First-principles data

Task: estimate the DFT-r2SCAN result for Ca2NiSn3 (Cm).
Answer: CIELAB lightness L* 78, color coordinate a* 1, CIE b* 0.00 and chroma (C*_ab) 1

Task: estimate the DFT-r2SCAN result for cubic Nb3CaBa4O12 (Im-3m, #229).
Answer: CIELAB lightness L* 42, color coordinate a* -3, CIE b* -5 and chroma (C*_ab) 6

Task: estimate the DFT-r2SCAN result for tetragonal Bi2Ni2La (P4/nmm, #129).
Answer: CIELAB lightness L* 74, color coordinate a* 1, CIE b* 7 and chroma (C*_ab) 7

Task: estimate the DFT-r2SCAN result for hexagonal CuRhLa2Ge2 (P-6m2, #187).
Answer: CIELAB lightness L* 70, color coordinate a* 9, CIE b* -4 and chroma (C*_ab) 10

Task: estimate the DFT-r2SCAN result for tetragonal InAu4Cu4 (I4/m, #87).
Answer: CIELAB lightness L* 82, color coordinate a* 7, CIE b* 4 and chroma (C*_ab) 8

Q: What does DFT-r2SCAN give for orthorhombic Hf3MgN (Cmcm, #63)?
A: The CIELAB lightness L* is 76, the color coordinate a* is -1, the CIE b* is 4 and the chroma (C*_ab) is 4.

Task: estimate the DFT-r2SCAN result for hexagonal Ga6PdGe2 (P-62m, #189).
Answer: CIELAB lightness L* 90, color coordinate a* 0.00, CIE b* -1 and chroma (C*_ab) 1

Q: What does r2SCAN+U give for orthorhombic NbTiO4 (Cmmm, #65)?
A: The CIELAB lightness L* is 39, the color coordinate a* is 11, the CIE b* is -8 and the chroma (C*_ab) is 14.

Q: What does DFT-r2SCAN give for hexagonal SnAgDy (P63mc, #186)?
A: The CIELAB lightness L* is 79, the color coordinate a* is 0.00, the CIE b* is 8 and the chroma (C*_ab) is 8.

Task: estimate the DFT-r2SCAN result for monoclinic InAu6Sc2 (C2/m, #12).
Answer: CIELAB lightness L* 78, color coordinate a* -1, CIE b* 2 and chroma (C*_ab) 2

Q: What does DFT-r2SCAN give for orthorhombic Pt3Ta5 (Cmmm, #65)?
A: The CIELAB lightness L* is 82, the color coordinate a* is -2, the CIE b* is 7 and the chroma (C*_ab) is 7.

Q: What does DFT-r2SCAN give for orthorhombic AlDy2 (Pnma, #62)?
A: The CIELAB lightness L* is 78, the color coordinate a* is -2, the CIE b* is 4 and the chroma (C*_ab) is 5.

Task: estimate the DFT-r2SCAN result for BaLa2Mg (P4mm).
Answer: CIELAB lightness L* 83, color coordinate a* 1, CIE b* 2 and chroma (C*_ab) 2

Q: What does DFT-r2SCAN give for Ta4AlB10 (P6/mmm)?
A: The CIELAB lightness L* is 82, the color coordinate a* is 3, the CIE b* is 7 and the chroma (C*_ab) is 7.

Task: estimate the DFT-r2SCAN result for tetragonal ZnRu2Mn (P4/mmm, #123).
Answer: CIELAB lightness L* 82, color coordinate a* 2, CIE b* 1 and chroma (C*_ab) 2

Task: estimate the DFT-r2SCAN result for hexagonal ZnCu2Hf (P63/mmc, #194).
Answer: CIELAB lightness L* 73, color coordinate a* -3, CIE b* -3 and chroma (C*_ab) 4

Q: What does DFT-r2SCAN give for monoclinic Ga4Pt2Ba3 (C2/m, #12)?
A: The CIELAB lightness L* is 76, the color coordinate a* is 0.00, the CIE b* is 6 and the chroma (C*_ab) is 7.

Task: estimate the DFT-r2SCAN result for tetragonal Ru4TaTi3 (I4/mmm, #139).
Answer: CIELAB lightness L* 80, color coordinate a* 1, CIE b* -4 and chroma (C*_ab) 4

Task: estimate the DFT-r2SCAN result for monoclinic AlIn2Au8 (C2/m, #12).
Answer: CIELAB lightness L* 89, color coordinate a* 1, CIE b* 7 and chroma (C*_ab) 7

Task: estimate the DFT-r2SCAN result for cubic Pt7Pd6Y4 (Im-3m, #229).
Answer: CIELAB lightness L* 79, color coordinate a* 2, CIE b* 0.00 and chroma (C*_ab) 2

Q: What does DFT-r2SCAN give for CeReH9 (P63/mmc)?
A: The CIELAB lightness L* is 41, the color coordinate a* is 1, the CIE b* is -2 and the chroma (C*_ab) is 3.

Task: estimate the DFT-r2SCAN result for rocksalt scandium monosulfide.
Answer: CIELAB lightness L* 86, color coordinate a* -5, CIE b* 38 and chroma (C*_ab) 38

Task: estimate the DFT-r2SCAN result for Mg4Zn2Al (R-3m).
Answer: CIELAB lightness L* 91, color coordinate a* 1, CIE b* 0.00 and chroma (C*_ab) 1

Q: What does DFT-r2SCAN give for tetragonal RhCoYSi2 (I-4m2, #119)?
A: The CIELAB lightness L* is 73, the color coordinate a* is 4, the CIE b* is 3 and the chroma (C*_ab) is 4.